AgGaS2 (silver gallium sulfide) (R-3m) was studied in DFT-PBEsol, where its hole eff. mass (directional harmonic avg.) equals 0.557 m_e.